Computed values

When an atomically thin sheet of TiMoSe4 (space group Pmma, no. 51) (number of layers: 3) is calculated with LDA, the work function is 5.84 eV.

We ran r2SCAN on neutral Ge on the Si site (GeSi) in Ge2SiN4 (space group I-42d, no. 122) (28 atoms/cell) and found that its theoretical widest gap near the Fermi level is 3.034 eV and its theoretical gap between filled and empty levels is 3.034 eV.

We ran r2SCAN on Y4CaCdSe8 (space group F-43m) and found that its energy of formation is -1.99 eV/atom.

When the 1T-palladium ditelluride (10-10) surface (10.5 Å thick film) is calculated with PBEsol, the mean distance to the nearest neighbour is 2.639 Å, the distance between the film's outermost nuclei is 9.096 Å and the shortest distance between two atoms is 2.631 Å.

We ran r2SCAN on As-site Sb (SbAs) in ordered Rb0.5K0.5AsF6 (space group P-1, no. 2) (substitution level 1/4) and found that its theoretical widest gap near the Fermi level is 6.059 eV and its theoretical gap between filled and empty levels is 6.059 eV.

We ran PBE on MgEu (space group Pm-3m, no. 221) and found that its mean Fermi velocity is 2.314 10⁵ m/s and its largest spin moment on one atom is 6.607 μB.

When the (100) surface of Li2Ag5 (space group C2/m) (14.6 Å film) is calculated with PBE, the mean distance to the nearest neighbour is 2.806 Å, the distance between the film's outermost nuclei is 13.51 Å and the shortest distance between two atoms is 2.749 Å.

We ran SevenNet-0 (machine-learned potential) on BaPbTi2O6 (space group P4mm, no. 99) and found that its volume is 13.3 Å³/atom.

We ran HSE06@PBE on the Ba2OS (11-20) surface (space group P3m1, no. 156) (9.2 Å thick film) and found that its theoretical smallest direct gap is 3.076 eV.

We ran HSE06@PBE on 2H-molybdenum disulfide (space group P63/mmc, no. 194) and found that its theoretical widest gap near the Fermi level is 1.304 eV and its theoretical gap between filled and empty levels is 1.304 eV.

We ran PBE on a neutral Cu interstitial in TaWSi2C4 (space group P3m1) (32-atom cell) and found that its density of states within about 0.4 eV of the Fermi level is 0.326 states/eV per atom.

We ran PBEsol on the Ga2AlSbAs2 (11-20) surface (space group P3m1, no. 156) (6.2 Å thick film) and found that its mean distance to the nearest neighbour is 2.488 Å, its distance between the film's outermost nuclei is 4.971 Å and its shortest distance between two atoms is 2.432 Å.

We ran r2SCAN on a neutral missing Li atom (VLi) (next to 4 Ag and 4 Li) in Li2AgAl (space group F-43m, no. 216) (32 atoms/cell) and found that its mean outward shift of the defect site's first shell of neighbours is -0.123 Å and its largest shift of a host atom is 0.228 Å.

We ran BLYP on Ge-site P (PGe) (next to 3 Ge and 1 Si) in ordered Ge0.4Si0.6 (space group C2/m, no. 12) (substitution level 1/12) (remark: doubtful: it includes the strain energy of another functional's geometry) and found that its substitution energy is 0.45 eV.

We ran PBE on the ordered CoGa0.5Al0.5 (110) surface (space group P4/mmm, no. 123) (8.1 Å thick film) and found that its surface energy is 1.78 J/m2.

We ran PBE+D3(BJ) on In2SeS (space group P3m1) and found that its volume is 27.7 Å³/atom.